First-principles data

We ran r2SCAN on RaI4 (P-1, #2) and found that its direction-averaged hole mass mh (harmonic mean) is 1.002 m₀.
We ran HSE06 on MoRu4Co (P-6m2) and found that its calculated energy band gap is 0.00 eV.
We ran PBEsol on the (110) surface plane of Ni2FeMn3 (P4/mmm, #123) (8.1 Å thick layer) (remark: doubtful) and found that its magnetic moment per atom is 1.73 μB per atom.
We ran mBEEF on C substituting for N (site 1 of 5) in Ga8N5P3 (P3m1) (1 in 15) (remark: doubtful: it includes the strain energy of another functional's geometry) and found that its energy of substitution is 1.76 eV.
We ran r2SCAN+SOC on Cu_Si in Ir2Si (Pnma, #62) (substituted fraction x = 1/8) and found that its electronic density of states near the Fermi level (within about 0.4 eV) is 0.509 states/eV per atom.
When TiSnZr2Te8 (C2/m, #12) is calculated with r2SCAN+D3(BJ), the calculated density is 6.020 g/cm^3, the avg. NN distance rNN is 2.844 Å, the a-axis length is 13.90 Å, the cell parameter along the b axis is 8.035 Å, the unit-cell edge length c is 8.223 Å and the angle β between the conventional lattice vectors a and c is 124.7 deg.
We ran PET-OMat-S (machine-learned potential) on Ni7Pd (R-3m, #166) and found that its mean atomic volume is 11.5 Å³ per atom.
We ran PBEsol on InAgMg2S4 (Cm, #8) and found that its formation enthalpy is -0.90 eV atom⁻¹.